CdSe in P63mc, In on Cd's site at the I2 stacking fault on (0001), charge +1, relative to its site in the bulk on the polar fault's lower-energy side
functional: r2SCAN (VASP)
remark: not checked against measurements; uncertain by about 0.01 eV from the potential step across the fault
site energy (0.4 Å from the fault's middle towards the cation face, in cubic stacking): 0.026 eV
site energy (3.1 Å from the fault's middle towards the anion face, in cubic stacking): 0.003 eV
site energy (4.0 Å from the fault's middle towards the cation face, in hexagonal stacking): 0.047 eV
site energy (11.1 Å from the fault's middle towards the cation face, in hexagonal stacking): 0.051 eV

BAs in F-43m, Zr on B's site at the coherent twin boundary on (111), a rotation twin, charge +1, relative to its site in the bulk on the polar fault's lower-energy side
functional: HSE06 on r2SCAN geometries (VASP)
remark: not checked against measurements; uncertain by about 0.005 eV from the potential step across the fault
site energy (1.1 Å from the fault's middle towards the anion face, in hexagonal stacking): 0.215 eV
site energy (1.7 Å from the fault's middle towards the cation face, in cubic stacking): -0.075 eV